DFT results

According to r2SCAN, a 180° wall with an (110) wall plane in the polar o-phase (Pca2_1) of Hf0.75Zr0.25O2 (a twin that exchanges a and b, by the operation (b,-a,-c), cations ordered with one Zr in each 12-atom cell) (remark: not checked against measurements) has a change of P across the DW, with O remaining inside its cation tetrahedron of 104.1 μC cm⁻².